First-principles data

With r2SCAN, we obtain for Li2B [Immm] a volume of 14 Å³ per atom.
With r2SCAN+rVV10, we obtain for TiZnO3 [R-3c] a volume of 10 Å³ per atom.
With r2SCAN+rVV10, we obtain for C29H4 [P-3m1] a volume of 8 Å³ per atom.
With r2SCAN, we obtain for W3FeB3 [Cmcm] a volume of 10 Å³ per atom.
With r2SCAN, we obtain for Rh4TiSc3SbTe3 [P-42m] a volume of 20 Å³ per atom.
Calculations on Sc3Sb2S [P-3m1] with r2SCAN yield a volume of 23 Å³ per atom.
Calculations on Cu2SiSe3 [Cc] with r2SCANh yield a volume of 21 Å³ per atom.
With r2SCAN, we obtain for InLa3SiTe7 [P63] a volume of 33 Å³ per atom.
With optB86b-vdW, we obtain for (NH4)2PbBiTe2F3 [R3m] a volume of 16 Å³ per atom.
Calculations on Ga30Au4PtY4Pr [P4/m] with r2SCAN yield a volume of 19 Å³ per atom.
With r2SCAN, we obtain for Mg19Zn8N18 [I4/mmm] a volume of 16 Å³ per atom.
Calculations on Pb2In4Cd2Mn [C2/m] with r2SCAN yield a volume of 26 Å³ per atom.
Calculations on La2GaGe2 [C2/m] with r2SCAN yield a volume of 25 Å³ per atom.
Calculations on Ni2ZrAl [Fm-3m] with r2SCAN yield a volume of 14 Å³ per atom.
Calculations on W2Hf2BaK3O12 [P-4m2] with r2SCAN yield a volume of 13 Å³ per atom.
With r2SCAN+rVV10, we obtain for In5Bi3 [I4/mcm] a volume of 28 Å³ per atom.
Calculations on Mg4Se3S [R-3m] with r2SCAN+rVV10 yield a volume of 20 Å³ per atom.
With r2SCAN+rVV10, we obtain for Sn4Cu3Rh4Zr4Li [P-43m] a volume of 17 Å³ per atom.
Calculations on LaSn6Ru3IrTe6 [R-3] with r2SCAN yield a volume of 25 Å³ per atom.
With r2SCAN+U, we obtain for Pd3Cu2O5 [Cccm] a volume of 12 Å³ per atom.
With HSEsol, we obtain for Ge15Si3Se28S8 [C2] a volume of 26 Å³ per atom.
With r2SCAN, we obtain for Fe2MgAs2 [P42/nmc] a volume of 20 Å³ per atom.
With r2SCAN, we obtain for Al4IrMn [Pmmm] (spin-restricted) a volume of 13 Å³ per atom.
With r2SCAN+rVV10, we obtain for AgCsSe [P63/mmc] a volume of 32 Å³ per atom.